Calculated properties

[r²SCAN] ordered Rb0.5Cs0.5Br (R-3m, #166): density = 3.480 g/cm³, mean distance to the nearest neighbour = 3.525 Å, lattice constant a = 5.024 Å, lattice constant c = 24.77 Å, mean distance from the Cs site to its 6 nearest neighbours = 3.634 Å
[r²SCAN] Zn3CdO2SeS (P1, #1): density = 5.537 g/cm³, mean distance to the nearest neighbour = 2.111 Å, lattice constant a = 5.108 Å, lattice constant b = 5.214 Å, lattice constant c = 6.156 Å, mean distance from S to its 4 nearest neighbours = 2.400 Å
[HSE06] SrSiAs2 (I-42d, #122): density = 4.341 g/cm³, mean distance to the nearest neighbour = 2.543 Å, lattice constant a = 7.084 Å, lattice constant c = 8.096 Å, mean distance from the Sr site to its 4 nearest neighbours = 3.140 Å
[r²SCAN] copper scandium selenide (CuScSe2) (I-42d, #122): density = 4.569 g/cm³, mean distance to the nearest neighbour = 2.474 Å, lattice constant a = 5.728 Å, lattice constant c = 11.81 Å, mean distance from the Sc site to its 4 nearest neighbours = 2.576 Å; vs measured: CuScSe2 (trigonal, P-3): density 5.39 g/cm³ (X-ray)
[r²SCAN] ordered Mg0.25Zn0.75Se (P-4m2, #115): density = 4.720 g/cm³, mean distance to the nearest neighbour = 2.473 Å, lattice constant a = 4.049 Å, lattice constant c = 11.51 Å, mean distance from the Se site to its 4 nearest neighbours = 2.484 Å
[r²SCAN] RbAlSiO4 (I-4, #82): density = 2.963 g/cm³, mean distance to the nearest neighbour = 1.838 Å, lattice constant a = 5.450 Å, lattice constant c = 7.717 Å, mean distance from the Rb site to its 4 nearest neighbours = 3.048 Å; vs measured: RbAlSiO4 (Pna21): density 3.14 g/cm³
[r²SCAN] K-Na-Sr-Sn compound KNaSrSn (F-43m, #216): density = 3.349 g/cm³, mean distance to the nearest neighbour = 3.510 Å, lattice constant a = 8.105 Å, mean distance from the Sr site to its 8 nearest neighbours = 3.510 Å
[r²SCAN] Co-Au-Bi compound CoAuBi3 (P21/m, #11): density = 11.83 g/cm³, mean distance to the nearest neighbour = 2.729 Å, lattice constant a = 7.768 Å, lattice constant b = 4.046 Å, lattice constant c = 7.981 Å, β of the conventional cell = 98.72 °
[r²SCAN] strontium platinum telluride (SrPtTe) (I41md, #109): density = 8.424 g/cm³, mean distance to the nearest neighbour = 2.892 Å, lattice constant a = 4.499 Å, mean distance from the Sr site to its 12 nearest neighbours = 3.462 Å
[PBEsol] ordered In0.5Al0.5S0.5Te0.5 (Pm, #6): density = 4.913 g/cm³, mean distance to the nearest neighbour = 2.546 Å, lattice constant a = 4.682 Å, lattice constant b = 4.040 Å, lattice constant c = 10.77 Å, β of the conventional cell = 90.83 °
[r²SCAN] TiZrMoIr (F-43m): density = 10.77 g/cm³, mean distance to the nearest neighbour = 2.776 Å, lattice constant a = 6.412 Å, mean distance from the Zr site to its 8 nearest neighbours = 2.776 Å
[r²SCAN] K3Na3H4F2 (Cm): density = 1.817 g/cm³, mean distance to the nearest neighbour = 2.452 Å, lattice constant a = 18.85 Å, lattice constant b = 3.603 Å, lattice constant c = 6.506 Å, β of the conventional cell = 109.2 °